Simulation summary

NdY3S6 [P21/m]; PBEsol+SOC; net magnetization: 0.30 μB/atom
LaPdIn2, (001) film, about 11 Å thick, with Cd for the outermost In; r2SCAN; electron work function: 3.91 eV
L12 VCo3, germanium substitutional on vanadium, on 1 of 8 sublattice sites; r2SCAN; lattice constant a: 3.478 Å; mean distance between the dopant and its 12 nearest neighbours: 2.479 Å; change in average atomic volume: 0.219 %
cubic Mg4Se3O [Pm-3m, cubic]; PBEsol; volume: 18.0 A^3/atom
ZrVRh6 [P4/mmm], neutral Rh-on-V antisite, 32-atom cell; HSE06; density of states within about 0.4 eV of the Fermi energy: 0.609 states/eV per atom
CsAgBr2, (100)-oriented slab, ≈10 Å thick, Ag → Au substitution at the outermost Ag sites; HSE06; E_vac − E_VBM: 6.39 eV
trigonal Ba3MnSb2O6 [P-3m1, trigonal], (10-10) surface plane, 10.0 Å thick; PBEsol; electron affinity: 2.50 eV
tetragonal MgZn4Se5 [I-4, tetragonal], (100) surface plane, 9.0 Å thick; r2SCAN; E_vac − E_VBM: 5.96 eV
hexagonal SnGe [P6_3/mmc, hexagonal], (10-10) surface plane, 11.2 Å thick hydrogen-passivated film; HSEsol; computed energy band gap: 0.94 eV
monoclinic In2ZrSe3 [P2_1/m, monoclinic], sulfur substitutional on selenium (3-fold site), on 1 of 12 sublattice sites; r2SCAN+rVV10; lattice constant a: 8.053 Å; lattice constant b: 3.843 Å; lattice parameter c: 10.51 Å; mean distance between the dopant and its 3 nearest neighbours: 2.616 Å; change in average atomic volume: -0.720 %
hexagonal GdAuSn [P6_3mc, hexagonal], (10-10) surface plane, 4.0 Å thick; HSE06; computed energy band gap: 0.00 eV
tetragonal SrPd2Au4 [I4/mmm, tetragonal], neutral strontium vacancy, supercell of 28 atoms; BLYP; density of states within about 0.4 eV of the Fermi energy: 0.421 states/eV per atom